Calculated properties

formula & symmetry & case & functional & result & measured \\
\hline
monoclinic Cr$_{4}$O$_{9}$P$_{2}$ & P2$_{1}$/c, monoclinic & - & r²SCAN+U & mean atomic volume 11.6 Å^3/atom & - \\
HgCd4S5 & R3m & - & HSE06 hybrid DFT & calculated smallest direct gap 1.50 eV; density 5.26 g cm⁻³; formation energy with respect to competing phases 3 meV/atom & HgCd4S5 (phase not stated): density = 5.492 g/cm³ (orthorhombic, X-ray density from lattice parameters) \\
LaNiCuSn2 & P4/nmm & (101) surface, no spin & r2SCAN meta-GGA & surface energy γ 1.13 J/m² & - \\
tetradymite-type Sb2Te2Se & R-3m & - & Boltzmann equation in r²SCAN+rVV10 & relative coherence contribution to the lattice thermal conductivity at room temperature (BTE, r2SCAN) 8.47 %; lattice thermal conductivity anisotropy ratio κ$_{max}$/κ$_{min}$ at room temperature (BTE, r2SCAN) 3.72; 300 K lattice thermal conductivity (LTC) in the lowest-κ direction from r2SCAN Boltzmann transport calculations 0.68 W/m·K; r2SCAN Boltzmann-equation mean phonon linewidth relative to frequency at room temperature 3.39 %; average lattice thermal conductivity at room temperature (r2SCAN+rVV10) 1.92 W/m·K & - \\
clinopyroxene MgGeO3 & C2/c & - & r²SCAN's bands fitted to HSE06's (with spin-orbit coupling) & HSE06 band gap of the underlying bands, including spin–orbit coupling 4.61 eV & - \\
Sb2Cl7F3 & C2 & - & r²SCAN+D4 & magnetic moment per atom 0.00 μB per atom & - \\
pseudobrookite O$_{5}$Sc$_{2}$Ti & - & temperature: 300 & r2SCAN meta-GGA & r2SCAN-BTE phonon thermal conductivity at room temperature, maximised over all directions 9.78 W/m·K; isotopically pure average lattice thermal conductivity at room temperature (r2SCAN, BTE) 9.26 W/m·K; r2SCAN BTE 4ph share of heat-carrying phonon scattering at room temperature 7.5 %; Λ at κ$_{cum}$/κ$_{L}$ = 0.5 (r2SCAN phonon BTE, 300 K) 44.3 nm; a-axis lattice thermal conductivity at room temperature (r2SCAN, phonon BTE) 9.64 W/m·K; phonon thermal conductivity along b at room temperature from r²SCAN Boltzmann transport calculations 8.32 W/m·K & - \\
HfMoO4 & C2/m & - & r2SCAN meta-GGA & mean atomic volume 11.4 Å^3/atom & - \\